Computed values

Formula	Symmetry	Case	Method	Typical distance from V to the nearest V [Å]	Typical distance from V to the nearest Rh [Å]	Typical distance from Rh to the nearest Rh [Å]
Rh	Fm-3m, No. 225	random substitution of rhodium by vanadium, N_defects/N_sites = 12.0/100	DFT-PBEsol	2.83	2.57	2.63